| formula | case | functional | remark | κ_lat at 300 K with the defects modeled as pure mass disorder [W m⁻¹ K⁻¹] | κ_lat at 300 K with the defect modeled as a pure force-constant perturbation [W m⁻¹ K⁻¹] |
|---|---|---|---|---|---|
| cubic diamond (carbon) | substitutional Pt atom (Pt_C), q = +2, defect density 1×10²⁰ cm⁻³, without phonon-carrier scattering | PBEsol (partly with r²SCAN force constants) + T-matrix and Boltzmann transport | the same calculation in r2SCAN missed its lab check on dopants that give free carriers; from a small supercell, whose images affect the defect strongly | 492 | 952 |